- Ni$_{7}$Ge$_{3}$ in C2/m, No. 12: DFT (r2SCAN) magnetization M 0.0 Bohr magnetons per atom
- Na2Ca6Mn8Si15H3O42(BO3) in P1: r2SCAN+U magnetization M 0.0 Bohr magnetons per atom
- Cu$_{3}$TiNb$_{3}$O$_{11}$ in R$\bar{3}$c, No. 167: r2SCAN+U magnetization M 0.0 Bohr magnetons per atom
- fergusonite LaNbO4 in C2/c: r2SCAN+rVV10 magnetization M 0.0 Bohr magnetons per atom
- Hf$_{6}$Pd$_{16}$Ga$_{7}$ in Fm$\bar{3}$m, No. 225: DFT (r2SCAN) magnetization M 0.0 Bohr magnetons per atom
- SiH in P-3m1: HSE06+D3 magnetization M 0.0 Bohr magnetons per atom
- nickel(II) tungstate (NiWO$_{4}$) in P2/c, No. 13: DFT (r2SCAN) magnetization M 0.0 Bohr magnetons per atom
- ZrCu$_{2}$Si$_{2}$ in Cmcm, No. 63: DFT (r2SCAN) magnetization M 0.0 Bohr magnetons per atom
- Cd$_{3}$SiO$_{4}$F$_{2}$ in P2$_{1}$/m, No. 11: hybrid DFT (HSE06) magnetization M 0.0 Bohr magnetons per atom
- Al$_{4}$GeO$_{8}$ in F$\bar{4}$3m, No. 216: DFT (r2SCAN) magnetization M 0.0 Bohr magnetons per atom
- NaZnN in I4/mmm, No. 139: r2SCAN+rVV10 magnetization M 0.0 Bohr magnetons per atom
- LiSiC in P-3m1: DFT (r2SCAN) magnetization M 0.0 Bohr magnetons per atom